First-principles data

AuCu2Ti [F-43m] by r²SCAN+rVV10 (remark: doubtful: it includes the strain energy of another functional's geometry) => formation energy -0.16 eV per atom